DFT (LDA) gives Cu_Au (site 2 of 2) in monoclinic Au [C2/m, no. 12] (site fraction 1/27) (remark: doubtful) a DOS within ~0.4 eV of E_F of 0.249 states/eV per atom.
DFT (LDA) gives the (110) surface of tetragonal strontium gold arsenide (SrAuAs) [I4₁md, no. 109] (4.6-Å-thick slab) an electron affinity χ of 3.72 eV.